Simulation summary

rhombohedral Bi₂O₆PbZr (space group R3, no. 146), neutral Pb-on-Bi antisite (PbBi) (site 2 of 2), 30-atom supercell, elemental reference states; r2SCAN meta-GGA (remark: doubtful: it includes the strain energy of another functional's geometry); formation energy E_f: 0.46 eV
trigonal Al₂GaIn₃N₆ (space group P3m1, no. 156), neutral N vacancy (VN) (site 2 of 6), 36-atom supercell, elemental reference states; DFT (PBEsol); formation energy E_f: 3.67 eV